{"formula": "BaCa3Pd", "sg": "I4mm", "xc": "r²SCAN+rVV10", "interband contribution to ε_2 at 3 eV": 3.8, "interband contribution to ε_2 at 5 eV": 2.4}
{"formula": "rhombohedral intermetallic Y2Au4Al", "sg": "R-3m", "xc": "r²SCAN", "interband contribution to ε_2 at 0.5 eV": 64, "interband contribution to ε_2 at 0.75 eV": 54, "interband contribution to ε_2 at 1 eV": 37, "interband contribution to ε_2 at 1.25 eV": 28, "interband contribution to ε_2 at 1.5 eV": 21, "interband contribution to ε_2 at 2 eV": 13}
{"formula": "trigonal LaY2As3 (lanthanum yttrium arsenide)", "sg": "P-3m1", "xc": "r²SCAN+rVV10", "interband contribution to ε_2 at 0.5 eV": 0.35, "interband contribution to ε_2 at 0.75 eV": 4.7, "interband contribution to ε_2 at 1 eV": 10, "interband contribution to ε_2 at 1.25 eV": 10, "interband contribution to ε_2 at 1.5 eV": 11, "interband contribution to ε_2 at 2 eV": 9.6}
{"formula": "tetragonal intermetallic SrPt2ZnGa", "sg": "I-4m2", "xc": "r²SCAN", "interband contribution to ε_2 at 0.5 eV": 39, "interband contribution to ε_2 at 0.75 eV": 36, "interband contribution to ε_2 at 1 eV": 24, "interband contribution to ε_2 at 1.25 eV": 22, "interband contribution to ε_2 at 1.5 eV": 15, "interband contribution to ε_2 at 2 eV": 12}